Simulation summary

gas-phase reaction Hf(CH3O)(MeCp)2(CH3) → Hf(cyclo[C(CH2)CHCHCHCH])(MeCp)(CH3) + CH3OH; transition-state theory on PBE0-D3(BJ) with Lindemann falloff (remark: the same calculation in ωB97M-V missed its lab check on main-group rates; the saddle lies below the separated products); log10 of the rate constant in s⁻¹ (300 °C, in 100 Pa of N2) -5.3
amorphous InGaZnO_x (In/Ga/Zn molar ratio 3/1/1), O atom (bonded to 2 In and 1 Zn; 2.99 Å from the defect) at an O vacancy holding one H (charge -1; as H on metal; the missing O was bonded to 2 In and 2 Zn; nearest metals Ga at 1.6 Å, In at 1.6 Å, Zn at 2.1 Å, Ga at 3.2 Å and Zn at 3.4 Å); DFT (r2SCAN) (remark: not checked against measurements; a learned potential made the glass; it may ionize in a larger cell; metals trap two of the electrons, and in HSE06 such forms are almost never as stable as charge +1; without the cell's charged background, about 0.2 eV higher per unit of positive charge; with the core hole its sign may differ); initial-state O 1s binding-energy shift (relative to its element's mean in the defect-free film) -0.55 eV; initial-state O 1s binding-energy shift (relative to the same atom without the defect) -0.01 eV
c-BN, point defect Ge_{B}, net charge +1 e; hybrid DFT (HSE06) (remark: from a small supercell, whose images affect the defect strongly); on-site force constant of Ge (in any direction) 49.7 eV/Å²
Hf(NEtMe)4 adsorbed on bare Co(0001), adsorbed without dissociation, 0.68/nm²; rev-vdW-DF2; shortest bond from adsorbate Hf to surface Co 3.00 Å
ordered Mg0.75Hg0.25 in R32, no. 155, geometry optimized at the r²SCAN level; LAK + Boltzmann transport with a constant mean free path (remark: not checked against measurements); transverse orbital magnetoresistance Δρ/ρ (averaged over three axes, with field times mean free path at 100 T nm) 9.1 %; transverse orbital magnetoresistance Δρ/ρ (averaged over three axes, with field times mean free path at 1000 T nm) 150 %; longitudinal orbital magnetoresistance Δρ/ρ (averaged over three axes, with field times mean free path at 100 T nm) 4.9 %; longitudinal orbital magnetoresistance Δρ/ρ (averaged over three axes, with field times mean free path at 1000 T nm) 60 %
unsupported 8-cation-layer (001) slab cleaved from ferroelectric o-HfO2 (Pca21), polar axis [001], 2 H2O added to each side of the 26 Å² surface cell, positive and negative refer to the as-cut polarization; r²SCAN+rVV10 (remark: not checked against measurements; the film left that phase as it relaxed, and what it became depends on the search); mean bond length of O bound to 3 cations (at the polarization's negative face) 2.07 Å; mean Bader charge of O bound to 3 cations (at the polarization's negative face) -1.29 e; mean bond length of OH bound to 2 cations (at the polarization's negative face) 2.18 Å; mean Bader charge of OH bound to 2 cations (at the polarization's negative face) -0.69 e
monoclinic ZrO2 in P2_1/c, no. 14, point defect H_{i}, total magnetic moment 1 μB for q = 0 and 0 μB for q = -1, metastable configuration at q = 0; DD-r²SCAN (remark: one charge is never the lowest (negative U); such barriers missed their lab check, and real ones can be far lower); classical capture barrier from the configuration-coordinate curves (electron capture at charge 0) 0.21 eV; Marcus capture barrier (electron capture at charge 0) 0.19 eV
a-Al2O3 (7.2 OH/nm²), reaction Mo(MeCp)(CO)2(NO) → Mo(MeCp)(CO)(NO)* + CO (Mo(MeCp)(CO)2(NO) = dicarbonyl(methylcyclopentadienyl)(nitrosyl)molybdenum) at a full inhibitor layer of bis(dimethylamino)dimethylsilane (bound by SiMe2(NMe2)2 + H* → SiC4H12N* + C2H7N; 1.8 per nm²), less one molecule per cell,, in-plane cell area 1.11 nm²; rev-vdW-DF2//r²SCAN+rVV10 (remark: not checked against measurements; one patch of a glass that a learned potential made; the slab has a lower form); reaction energy (from the separated reactants to the adsorbed products) -0.04 eV; reaction energy (from the separated reactants to the separated products) 0.03 eV
reaction RhCl3(g) + e⁻ → RhCl2⁺(g) + Cl⁻(g) + e⁻; B2GP-PLYP-D3(BJ)//ωB97X-D3(BJ) (remark: not checked against measurements; a ground state's spin is unsure); thermochemical threshold energy at 0 K 8.64 eV
non-crystalline Ga2O3, O atom (neighbours Ga at 1.85 Å (which has 4 O), Ga at 1.89 Å (4 O), Ga at 1.96 Å (5 O); 3.46 Å from the defect) at an O vacancy holding one H (charge 0; as H on metal; the missing O was bonded to 3 Ga; nearest metals Ga at 1.6 Å, Ga at 2.0 Å, Ga at 2.1 Å, Ga at 3.3 Å and Ga at 3.4 Å); DFT (r2SCAN) (remark: not checked against measurements; a learned potential made the glass; this form is never the stable one in HSE06); isotropic ¹⁷O hyperfine coupling -57.6 MHz; principal ¹⁷O hyperfine value (smallest in size) -50.1 MHz; principal ¹⁷O hyperfine value (middle in size) -50.3 MHz; principal ¹⁷O hyperfine value (largest in size) -72.5 MHz
SiF* + H* → HF* + Si* step on the Ni/Si-terminated (111) facet of NiSi; optB88-vdW//rev-vdW-DF2 (remark: not checked against measurements); reaction energy (each species adsorbed separately) 1.80 eV
w-CoO(0001) with a bridging OH density of 5.7 × 10¹⁴ cm⁻² (Co native oxide model), reaction O-H* + HfCl4 → O-HfCl3* + HCl at a full inhibitor layer of aniline (bound by aniline + OH* → C6H6N* + H2O; 3.6 per nm²), less one molecule per cell,, in-plane cell area 1.40 nm²; optB88-vdW//r²SCAN+rVV10 (remark: not checked against measurements; this method nearly closes the oxide's gap); reaction energy (from the separated reactants to the separated products) -1.38 eV
gas-phase dissociative electron attachment e⁻ + SnH2(NCMe) → SnH(NCMe) + H⁻, NCMe: acetonitrile; CCSD(T)//ωB97X-D3(BJ) (remark: not checked against measurements); thermochemical threshold energy at 0 K 1.99 eV
the gas-phase reaction AsH2(NCO) → AsH2 + NCO; ωB97M-V//PBE0-D3(BJ) (remark: not checked against measurements); bond dissociation enthalpy at 298 K 305.7 kJ/mol; Gibbs energy of reaction at 298 K and 1 bar 262 kJ/mol; Gibbs energy of reaction at 500 K and 1 bar 230 kJ/mol; Gibbs energy of reaction at 700 K and 1 bar 199 kJ/mol
zinc-blende GeSi in F-43m, Mn on Ge's site; DD-RSH-CAM (remark: a charge may not be stable; this method missed its lab check); lowest stable charge -2 e
neutral B atom interacting with a neutral Ga atom in vacuum, lowest-energy state found, with respect to the isolated atoms; scalar-relativistic MP2 (remark: not checked against measurements); interaction energy (0.8 Å apart) 67.26 eV; interaction energy (0.9 Å apart) 43.16 eV; interaction energy (1 Å apart) 28.24 eV; interaction energy (1.1 Å apart) 18.49 eV; interaction energy (1.2 Å apart) 11.62 eV; interaction energy (1.3 Å apart) 7.185 eV
α-cristobalite SiO2 (101) with silanol number αOH = 4.9 nm⁻² (single silanols), O atom (in a molecule with no bond to the surface; bonded to H and C; accepting 2 H bonds from O, donating an H bond to O) of intact adsorbed iPrOH, adsorption density 0.61 nm⁻²; r²SCAN on r²SCAN+rVV10 geometries; Bader charge of O (ground state) -1.23 e; Bader charge of O (with the core hole, counting its charge) -0.76 e; adsorbate's gain of Bader electrons with the core hole (which overstates the charge transfer) 0.13
electron-induced loss of a singly charged chlorine cation from gas-phase Hf(SiH3)Cl3 leaving neutral Hf(SiH3)Cl2 and 2 free electrons; ωB97M-V//ωB97X-D3(BJ) (remark: not checked against measurements); thermochemical threshold energy at 0 K 18.43 eV
amorphous InGaZnO_x (In/Ga/Zn molar ratio 3/1/2), Ga atom (bonded to 4 O; to 5 O without the defect; 3.46 Å from the defect) at interstitial H (charge +1; as a hydroxyl; nearest metals Zn at 2.5 Å, In at 2.5 Å, Zn at 2.7 Å, In at 2.8 Å and Ga at 3.5 Å); HSE06 on r²SCAN geometries (remark: such values missed their lab check; a learned potential made the glass; includes a lasting rearrangement of the glass); quadrupole coupling C_Q of ⁷¹Ga -13.8 MHz
[MnCl(OH)(H2O)4]⁺(aq), octahedral, S = 2; ωB97M-V/SMD//B3LYP-D4 with 12 explicit outer waters; total intrinsic atomic orbital charge on the outer waters 0.39 e
Ru(0001) surface with a 1/4 ML p(2×2) oxygen adlayer in hcp hollow sites, Br atom (bonded to Hf) of intact adsorbed HfBr4, adsorption density 0.99 nm⁻²; PBEsol ΔSCF on r²SCAN+rVV10 geometries (remark: its lab check passed, but had no case like this; partly dissociated, with a bond stretched by over 18%; a bond of the surface opens); core-level Br 3d5/2 binding energy (from the Fermi level, calibrated to one measured line) 68.82 eV
amorphous In-Zn oxide (In:Zn = 1:1), mean spectrum of 8 random O atoms, defect-free, quenched sample 3, 1 eV broadening, energy scale calibrated to ZnO's measured peak; r²SCAN with a full core hole (remark: such values missed their lab check; a learned potential made the glass); onset of the O K-edge absorption (where the cross-section reaches 0.25 Mb) 531.94 eV; centroid of the O K-edge absorption (over 528 to 548 eV) 538.41 eV; peak energy of the O K-edge absorption (1st of 2 peaks) 533.8 eV; peak energy of the O K-edge absorption (2nd of 2 peaks) 537.6 eV
Rh2Si in Pnma, orthorhombic, Cl substituting for Rh, Rh site, Wyckoff 4c, nearest neighbor Si, d_NN = 2.47 Å; RPBE (remark: not checked against measurements); formation energy relative to that of Cl's most stable site (extreme Rh-rich limit, where a native defect costs no energy) 1.97 eV; formation energy relative to that of Cl's most stable site (extreme Si-rich limit, where a native defect costs no energy) 0.00 eV; formation energy relative to that of Cl's most stable site (chemical potentials midway between their two extremes) 0.02 eV
reaction Ru(CH2C(CH)CH2)(CO)3* → Ru(CO)3* + CH2C(CH)CH2* on Ru/Si-terminated CsCl-type RuSi(110); harmonic transition-state theory on RPBE//rev-vdW-DF2; log10 of the forward rate constant in s⁻¹ (200 °C) 4.0; log10 of the forward rate constant in s⁻¹ (300 °C) 5.6; log10 of the forward rate constant in s⁻¹ (400 °C) 6.7; log10 of the backward rate constant in s⁻¹ (300 °C, per site at unit coverages) 3.5